Calculations on Ce₂GdRb₈S₁₂Ta [#5] with r2SCAN+rVV10 (remark: the magnetic order is undecided) yield a net spin moment of 0.29 μB per atom.
With r2SCAN, we obtain for the BeRb₂Se₄Zn₂(123) surface [#72] an ionisation energy of 4.94 eV.
Calculations on GeIn₂Pd₅ [#55] (slab: large) with r2SCAN (remark: −0.47 eV on another face) yield a r²SCAN adsorption energy of H of -0.19 eV.
With r2SCAN, we obtain for N₆ScW₃ [#193] a formation energy per atom of -0.69 eV per atom.
Calculations on RaSi2O5 [Pnma] with HSE06 yield a calculated band gap of 6.28 eV.
Calculations on O₆SnTeZn [#60] with HSE06 yield a mean atomic volume of 11.3 A^3/atom.
With r2SCAN, we obtain for the La₂O₁₀Th₂U(011̄5) surface [#166] an ionisation energy of 5.94 eV.
Calculations on As₈HNi₇TiZr₇ [#6] with r2SCAN yield a bulk elastic modulus of 160 GPa.